We ran r²SCAN+rVV10 on a neutral Ti-on-Ni antisite in HfTiNi2Cu2In2 (space group P-4m2) (32-atom cell, from the pure elements) and found that its formation energy is 1.48 eV. We ran vdW-DF2 on a neutral native Ta interstitial in TaNb2MoS8 (space group Cm) (24-atom cell, chemical potentials of the pure elements) (remark: doubtful: it includes the strain energy of another functional's geometry) and found that its formation energy is -1.49 eV. When a neutral Nb antisite on the Ti site in Ti2NbAl9 (space group I4/mmm) (48-atom cell, chemical potentials of the pure elements) is calculated with r²SCAN+SOC (remark: doubtful: it includes the strain energy of another functional's geometry), the formation energy is -0.17 eV. When a neutral vacant Zr site (site 2 of 4) in Zr4Mo4CN7 (space group Pm) (32-atom cell, chemical potentials of the pure elements) is calculated with r²SCAN+rVV10, the formation energy is 2.81 eV. We ran HSE on a neutral In antisite on the Si site in Cu2In2SiS6 (space group Cc) (44-atom cell, chemical potentials of the pure elements) (remark: doubtful: it includes the strain energy of another functional's geometry) and found that its formation energy is 2.88 eV. When a neutral Cu-on-W antisite (12-fold site) in W2RuCuAl4 (space group Pmm2) (32-atom cell, from the pure elements) is calculated with r²SCAN, the formation energy is -0.14 eV. We ran MACE-MPA-0 (machine-learned potential) on a neutral vacant Se site in W2SSeTe2 (space group P3m1) (24-atom cell, chemical potentials of the pure elements) (remark: doubtful: it includes the strain energy of another functional's geometry) and found that its formation energy is 2.71 eV. We ran DFT-LDA on a neutral Hf vacancy in HfZrGe2As2 (space group P4mm) (24-atom cell, from the pure elements) (remark: doubtful: it includes the strain energy of another functional's geometry) and found that its formation energy is 5.13 eV. When a neutral vacant C site (next to 3 Hf and 3 V) in HfV3Al2C2 (space group P3m1) (32-atom cell, chemical potentials of the pure elements) is calculated with GGA-PBEsol, the formation energy is 2.70 eV. We ran r²SCAN+SOC on a neutral vacant Zn site in TaCu3Zn2 (space group P4/mmm) (24-atom cell, chemical potentials of the pure elements) (remark: doubtful) and found that its formation energy is 1.63 eV. When a neutral Ni vacancy in NiAl4 (space group I4/mmm) (45-atom cell, Al-rich) is calculated with OFR2 (remark: doubtful: it includes the strain energy of another functional's geometry), the formation energy is 0.08 eV. When a neutral vacant Na site (site 2 of 3) in Na5NpO6 (space group C2/m) (36-atom cell, chemical potentials of the pure elements) is calculated with GGA-PBEsol, the formation energy is 3.85 eV. When a neutral Y antisite on the Ru site in KYRuH6 (space group F-43m) (72-atom cell, chemical potentials of the pure elements) is calculated with r²SCAN, the formation energy is 2.50 eV. We ran PET-OMat-S (machine-learned potential) on a neutral vacant Ni site (site 4 of 5) in PtNi5GeSi5 (space group Pm) (24-atom cell, chemical potentials of the pure elements) and found that its formation energy is 1.46 eV. We ran mBEEF on a neutral native Te interstitial in KInTe2 (space group I4/mcm) (32-atom cell, chemical potentials of the pure elements) (remark: doubtful: it includes the strain energy of another functional's geometry) and found that its formation energy is 1.40 eV. We ran GGA-PBEsol on a neutral Y antisite on the Sr site in SrY3In4 (space group P4/mmm) (32-atom cell, chemical potentials of the pure elements) and found that its formation energy is -0.39 eV.